Computed values

1. reaction Mo((CH3)3CN)2(N(CH3)2)* → Mo((CH3)3CN)2* + N(CH3)2* on Mo/Si-terminated tetragonal MoSi2(110): RPBE//rev-vdW-DF2 (remark: this method puts whole depositions too far uphill) reaction energy (each species adsorbed separately) -0.31 eV
2. ferroelectric lithium niobate in No. 161, Cu incorporated on the Nb sublattice (CuNb): hybrid DFT (HSE06) (remark: a further charge may be stable; this method missed its lab check) highest stable charge 3 e, lowest stable charge -4 e
3. single Co adatom on Mo(110) with 0.25 ML Pb substituted into the top layer: r2SCAN+rVV10 (remark: this method missed its lab check on metal adatoms; the adatom is metastable, as it's lower once it enters or rearranges the surface; the added element's arrangement is assumed) adsorption energy from the free atom (negative if bound) -3.696 eV
4. single layer of WS2, one impact of a neutral 15 eV Ar atom, incident along the normal, aimed at a point 0.1 Å from the highest W atom, on a line that passes 1.77 Å from S at the top and 1.80 Å from S at the top, slab at 0 K, at the moment of the greatest force on the projectile: r2SCAN molecular dynamics (remark: one trajectory, not a mean) force on the projectile 15.2 eV/Å, distance from the projectile to the nearest S atom 2.16 Å, depth of the projectile (below the host's highest atom, negative above it) -0.98 Å, kinetic energy of the projectile 4.33 eV
5. β-Si3N4(0001) (NH2: 6.0 nm⁻², NH: 6.0 nm⁻²), etch step (*N)2(*NH)SiF + HF(g) → (*N)2SiF2···*NH2 (HF adding across the Si-N back bond (to *NH); biaxially strained by +4%), 1.62 nm² slab model: HSE06-D3(BJ)//r2SCAN+rVV10 (remark: not checked against measurements) adsorption energy before reaction (negative if bound) -0.76 eV
6. gaseous W(CO)5(NCMe), name: (acetonitrile)pentacarbonyltungsten: G0W0@ωB97X-D3(BJ)//ωB97X-D3(BJ) (remark: not checked against measurements) binding energy of occupied level 13 (counted from the highest, with levels of like energy grouped) 18.2 eV, binding energy of occupied level 14 (counted from the highest, with levels of like energy grouped) 18.3 eV, binding energy of occupied level 15 (counted from the highest, with levels of like energy grouped) 18.8 eV, binding energy of occupied level 16 (counted from the highest, with levels of like energy grouped) 25.9 eV, binding energy of occupied level 17 (counted from the highest, with levels of like energy grouped) 29.9 eV, binding energy of occupied level 18 (counted from the highest, with levels of like energy grouped) 33.1 eV
7. neutral aqueous hydrolysis of Si(OH)2F–OSi(OH)3 (a cluster mimicking SiO2) at the Si–O bond, pure water, 4 explicit water molecules added, via the associative pathway: r2SCAN-D4/SMD//B3LYP-D4 (remark: this method missed its lab check) Gibbs energy of the reactant complex relative to the separated reactants (25 °C) -6.4 kJ/mol, Gibbs energy of the first transition state relative to the separated reactants (Si-O forms, 25 °C) 28.4 kJ/mol, Gibbs energy of the first intermediate relative to the separated reactants (adduct, 25 °C) 24.4 kJ/mol, Gibbs energy of the second transition state relative to the separated reactants (H transfer, 25 °C) 29.8 kJ/mol, Gibbs energy of the second intermediate relative to the separated reactants (adduct, 25 °C) 29.4 kJ/mol, Gibbs energy of the third transition state relative to the separated reactants (H transfer, 25 °C) 37.0 kJ/mol
8. one S atom on free-standing monovacancy (V_C) graphene: rev-vdW-DF2 on r2SCAN+rVV10 geometries (remark: barely checked against measurements) energy relative to an adatom on the pristine sheet (at its deepest site) -6.32 eV
9. Be-doped AlAs (F-43m, 3.4×10²⁰ cm⁻³, 1.56% of Al sites substituted), periodic charge-neutral doping, pristine r2SCAN lattice constants: DFT (r2SCAN) (remark: not checked against measurements) mean linear lattice strain if the cell were freed -0.122 %, linear lattice strain per dopant density -3.57 Å³, computed change in the band gap from the dopants' lattice strain alone -0.006 eV
10. reaction SiH3Cl* → SiH2Cl* + H* on Co/Si-terminated CoSi(100) precovered with 1.9 (Cp) per nm², lateral cell area: 1.56 nm²: rev-vdW-DF2 (remark: this method missed its lab check on clean surfaces' barriers) reverse activation barrier from the separately adsorbed products 0.58 eV, energy of the transition state relative to the gas-phase reactant -1.22 eV
11. interfacial Ag in the Mo(110)/N-TiN(111) coincidence interface (N-terminated TiN), one solute atom per 0.98 nm², with TiN strained 0.2% and -2.7% to fit a 14:13 surface-cell match at 0.8° rotation: DFT (PBEsol) (remark: the same calculation in r2SCAN missed its lab check; an idealized interface, with no sites tried inside the TiN; the fracture surfaces are metastable) Rice-Wang change in the work of separation per solute atom (negative if embrittling) (solute on the Mo fracture surface) -1.75 eV
12. non-crystalline In-Ga oxide of metal composition In:Ga = 2:1, O atom (bonded to 2 In and 2 Ga at 1.94 to 2.38 Å), quenched structure 6, no defects: HSE06 on r2SCAN geometries (remark: such values missed their lab check; a learned potential made the glass) quadrupole coupling C_Q of ¹⁷O 3.46 MHz
13. bixbyite indium oxide in No. 206, pair made of N incorporated on the O sublattice and Hf incorporated on the In sublattice (NO–HfIn), charge 0, C1 symmetry, atom: the defect's N, with 1 Hf and 3 In as neighbours: DFT (r2SCAN) on-site force constant (stiffest axis, with all other atoms held) 23.0 eV/Å², on-site force constant (middle axis, with all other atoms held) 14.2 eV/Å², on-site force constant (softest axis, with all other atoms held) 11.5 eV/Å²
14. a free-standing (010) film of 6 cation layers cut from polar orthorhombic (Pca21) HfO2, polar axis c, with 2 × (O replaced by NH) on each face per 26 Å² cell: HSE06 on r2SCAN+rVV10 geometries (remark: not checked against measurements; the bare film is only metastable; sensitive to the arrangement of H) change in ionisation energy from the bare film (from the bulk band edge, mean of both faces) -1.69 eV
15. clean Ge(111)-(2×2) with adatoms, reaction In(CH3)3(g) → In(CH3)2* + CH3* (dissociative adsorption; In(CH3)2 goes to the Ge rest atom and CH3 to the Ge adatom) at an adatom and the nearest rest atom (bare Ge and bare Ge), lateral cell area of 1.66 nm²: r2SCAN+rVV10 (remark: this method missed its lab check on barriers) activation barrier (from the adsorbed state) 0.15 eV, transition-state energy (relative to the separated reactants) -0.80 eV, reverse barrier 1.01 eV
16. W(CO)6 adsorbed on bare Ti(0001), coverage 0.84 per nm², intact: vdW-DF2 (remark: the same calculation in r2SCAN+rVV10 missed its lab check) adsorption energy (negative if bound) -8.10 eV
17. non-crystalline Ga-Zn oxide of metal composition Ga:Zn = 5:1, Ga atom (bonded to 4 O; 3.15 Å from the defect) at interstitial H (charge +1; as a hydroxyl; nearest metals Ga at 2.3 Å, Ga at 2.4 Å, Ga at 2.7 Å, Ga at 2.9 Å and Ga at 3.1 Å): DFT (r2SCAN) (remark: such values missed their lab check; a learned potential made the glass) quadrupole coupling C_Q of ⁷¹Ga 17.4 MHz, field-gradient asymmetry η 0.84
18. Sc/P co-doped tetragonal HfO2 (P42/nmc) with 3.12% Sc and 3.12% P on the cation sites, relaxed lattice parameters and positions (zero stress), one Hf30ScPO64 SQS, no configurational averaging: DFT (PBEsol) (remark: not checked against measurements; the tetragonal cell is distorted, and is tetragonal only on average; the cell is held, and may deform if free) mean optical permittivity 5.09
19. interstitial Ni in amorphous HfSiO4, q = +2, midgap Fermi level, mean over the most stable site in each supercell: HSE06 on r2SCAN geometries (remark: not checked against measurements; a learned potential made the glass) solution energy (against a free Ni atom) -3.31 eV
20. 4H-silicon carbide, pair made of F in an interstitial position and Sc incorporated on the Si sublattice (F_i–Sc_Si), 4H polytype, charge +1, spin 1/2, on the quasi-cubic site of Si, about Cs symmetry, nucleus: Si with 4 C at 1.86 to 1.89 Å, 4.47 Å from the atom with the most spin, mean of 2 alike: DD-PBE0 on HSE06 geometries net spin on the atom (in its Voronoi cell) 0.010 electrons
21. wurtzite zinc oxide in No. 186, Sb incorporated on the Zn sublattice (SbZn), μ_tot(q = +3) = 0 μB, μ_tot(q = +2) = 1 μB, q = +2 in a metastable atomic configuration: DD-r2SCAN (remark: one charge is never the lowest (negative U); from an extrapolated curve; such values missed their lab check) relaxation energy (charge +2, from the geometry of charge +3) 0.76 eV, Huang Rhys factor (charge +2, from the geometry of charge +3) 17
22. reaction of Si(OH)3-OH with H3PO4 in water that breaks the Si-O bond, no added explicit waters, c(etchant) = 1 mol dm⁻³, via an associative pathway: ωB97M-V/SMD//B3LYP-D4 (remark: this method missed its lab check) electronic energy of the reactant complex relative to the separated reactants -40.4 kJ/mol, electronic energy of the first transition state relative to the separated reactants (Si-O forms and H transfer) 9.7 kJ/mol, electronic energy of the first intermediate relative to the separated reactants (adduct) -26.4 kJ/mol, electronic energy of the second intermediate relative to the separated reactants (adduct) -26.4 kJ/mol, electronic energy of the second transition state relative to the separated reactants (Si-O breaks) -16.7 kJ/mol, electronic energy of the product complex relative to the separated reactants -47.8 kJ/mol
23. α-cristobalite SiO2(101) with 4.9 single silanols per nm², band of the O-H stretch of weakly hydrogen-bonded OH bonded to Ru and Si (one mode per cell) at the reacting site after the step Ru(chd)(CO)3 → Ru(chd)(CO)2* + CO (chd = 1,3-cyclohexadiene), 1.6 nm² cell: r2SCAN+rVV10 (remark: such values missed their lab check in r2SCAN+rVV10; the product may have lower forms) harmonic wavenumber 3674 cm-1, harmonic wavenumber with D in place of H 2676 cm-1
24. unmodified gold (111), ordered monolayer of the amine C4H11N (R-NH2 → RNH2*, R = butyl), molecular coverage 5.49 nm⁻², 2 per periodic cell: rev-vdW-DF2 (remark: this kind of calculation missed its lab check; such changes were mostly too negative; without the herringbone reconstruction; not every molecule is bonded to the surface) change in work function on coating -2.21 eV